Task: estimate the r²SCAN+rVV10 result for tetragonal SrTiO3(001) (TiO2 termination), clean at the outset, carrying 0.8 adsorbed HCl per nm² (1.21 nm^2 surface supercell) (remark: from a provisional projection).
Answer: ⟨ICOHP⟩ of Cl–Ti bonds, added Cl bound to 1 Ti -4.50 eV and ICOBI_avg (Cl–Ti) for added Cl with 1 Cl–Ti bonds 0.90